[r2SCAN+rVV10] α-cristobalite SiO₂(101) slab with single (Q3) silanols at a coverage of 4.9 nm⁻², Cl atom (in C3H7ClSi; bonded to Si; accepting an H bond from O) of the adsorbed product of the step O-Si(nPr)Cl2* + H → O-Si(nPr)Cl* + HCl (earlier: Si(nPr)Cl3 binds at O-H and loses Cl as HCl), coverage 0.61 per nm² (remark: the product may have lower forms): bond length Cl-Si = 2.08 Å, hydrogen-bond length from H to its acceptor (accepted from O) = 2.35 Å, height above the adsorbate-free surface's top heavy atom = 2.2 Å
[r2SCAN+rVV10] otherwise H-terminated Si(110), reaction SiHCl3(g) → SiCl3* + H* (dissociative adsorption) at two bonded surface atoms (bare Si and bare Si), 1.25 nm² cell (remark: not checked against measurements): adsorption energy before reaction (negative if bound) = -0.37 eV, reaction energy (from the separated reactants to the product) = -2.28 eV